DFT results

Compound; Space group; Functional; Result
PaB2C; Pmma; r²SCAN; net spin moment 0.00 μB/atom
Ca2Sc2O5; Cmcm; PBE0; formation energy -3.40 eV atom⁻¹